[HSEsol] AuTlI4 in P21/c, sheet, 1 layer: computed E_gap = 1.38 eV
[DFT-PBEsol] MnP-type palladium monosilicide, (100) face, t_film = 11.1 Å: mean NN distance = 2.409 Å, slab thickness between the outermost nuclei = 10.04 Å, smallest interatomic separation = 2.362 Å
[DFT-r2SCAN] HfNbC₂ in No. 187, (112̄0) face, t_film = 8.0 Å: DOS near E_F (about ±0.2 eV) = 0.459 states/eV per atom
[DFT-PBEsol] Nb₃CN₂ in No. 38, (010) face, t_film = 4.6 Å: DOS near E_F (about ±0.2 eV) = 1.129 states/eV per atom
[DFT-PBEsol] Cu₂CdSn in No. 187, (112̄0) face, t_film = 6.3 Å (remark: doubtful: it includes the strain energy of another functional's geometry): γ_surf = 0.91 J m-2
[revPBE] Ba2LaSbO6 in R-3, P substituting for O, 1 in 24: total magnetization of the cell = 1 μ_B, maximum local spin moment = 0.671 μ_B
[PBE+D3(BJ)] GaAl₃As₃Sb in No. 8, (010) face, t_film = 4.1 Å: ionization potential (IP) = 5.45 eV
[PBE+D3(BJ)] SnSeTe in No. 156, two-dimensional (2D) nanosheet, 1 ML: cleaving energy = 0.43 J m-2
[DFT-PBEsol] Co₃NiSi₈ in No. 65: DOS near E_F (about ±0.4 eV) = 0.270 states/eV per atom
[DFT-PBEsol] ferroelectric LN in No. 161, (112̄0) face, t_film = 5.1 Å: mean NN distance = 1.852 Å, slab thickness between the outermost nuclei = 4.715 Å, smallest interatomic separation = 1.784 Å
[r²SCAN+rVV10] Ba₂MnO₃ in No. 15, neutral Ba vacancy (site 1 of 2), supercell of 24 atoms (remark: not the ground state): total magnetization of the cell = 18 μ_B, maximum local spin moment = 3.652 μ_B
[DFT-PBE] TiIrSi₂ in No. 26, (010) face, t_film = 9.3 Å: electron work function = 4.73 eV
[RPBE] Li₂TaNbO₆ in No. 146, neutral H in an interstitial position, supercell of 40 atoms (remark: doubtful): total magnetization of the cell = 0.327 μ_B, maximum local spin moment = 0.104 μ_B
[DFT-PBEsol] Bi4S3Te3 in Cm, (010) surface, 6.3 Å film (remark: doubtful: the cell's symmetry or starting geometry may have kept it from a lower structure): γ_surf = 0.46 J m-2
[MACE-MPA-0 (machine-learned potential)] CuSn4 in Ccce: lowest q = 0 optical phonon frequency ν_opt (minus sign if imaginary) = 23.94 cm⁻¹
[PET-OMAD-S (machine-learned potential)] GaAlNAs in No. 160, (112̄0) face, t_film = 7.1 Å: γ_surf = 0.32 J m-2